DFT results

formula  symmetry  case  theory  remark  result
cubic Ba4 Se1 Te3  Pm-3m  -  r2SCAN  -  lowest zone-center optical phonon frequency (negative if imaginary) 43.75 cm⁻¹; relative permittivity εr (electronic contribution, averaged over directions) 5.181; long-wavelength refractive index n∞ averaged over polarisation directions 2.276; Δn (ne − no) 0.000
rhombohedral Al3 Ga1 In1 N5  R3m  (0001)-plane biaxial strain: -1.5%  r2SCAN  -  perpendicular strain ε⊥ along the (0001) normal 0.627 %
rhombohedral Ge2 N8 Si1 Sn3  R3m  -  PET-OMat-S (machine-learned potential)  without LO-TO splitting  highest Γ-point phonon frequency 742 cm⁻¹
rhombohedral Cd4 S2 Te3 Zn1  R3m  -  rSCAN  doubtful: it includes the strain energy of another functional's geometry  E_form -0.62 eV atom⁻¹
hexagonal Cd1 N2 W1  P63/mmc  -  HSE06  -  calculated band gap Eg 0.00 eV
trigonal Al1 In1 Sb2  P3m1  (11-20)-plane biaxial strain: +3%  PET-MAD-S 1.6 (machine-learned potential)  -  average volume per atom 33.4 Å³/atom
CdGaSbS  R3m  -  PET-MAD-S 1.6 (machine-learned potential)  -  C44 20.36 GPa; polycrystalline Poisson's ratio ν (Hill average) 0.298; speed of sound (longitudinal, polycrystalline) 4.019 km s⁻¹; aggregate shear-wave velocity VS 2.156 km s⁻¹; θD from elastic constants 238.4 K
rhombohedral Ge1 O6 Ti1 Zn2  R3  -  r2SCAN  -  average volume per atom 9.8 Å³/atom
monoclinic Al1 Ga1 N2  Cm  -  AM05  -  calculated Eg (direct) 3.040 eV
monoclinic Mo1 S5 Se1 Ti2  Cm  -  HSE06+D3(BJ)  -  average DOS within approximately ±0.2 eV of the Fermi level 0.199 states/eV per atom
monoclinic Ca1 Ge2 S3 Sr1 Te1  Pm  -  r2SCAN  -  harmonic mean of the directional hole effective masses 1.126 m_e
tetragonal Al2 In1 N4 Sc1  P-4m2  (001)-plane biaxial strain: +0.8%  HSEsol  -  calculated band gap Eg 3.03 eV
rhombohedral Cr3 Mo1 Nb2  R-3m  (0001)-plane biaxial strain: -0.5%  r2SCAN  -  average volume per atom 14.6 Å³/atom
CsRb2KS2  P-4m2  +3.6% uniaxial strain along [100]  DSH  -  calculated Eg (direct) 4.399 eV
tetragonal Au1 Cl3 Cs2 K2  P4/mmm  -  BEEF-vdW  -  aggregate shear-wave velocity VS 1.415 km s⁻¹; θD from elastic constants 134.8 K
monoclinic Ge5 S1 Se1 Te3  Cm  +2% equibiaxial strain in (001), other strain components zero  HSE06  -  calculated band gap Eg 0.79 eV